{"formula": "rutile HfO2", "xc": "DFT-PBE", "total-energy difference E − E_Pca21 [meV/atom]": -4.38}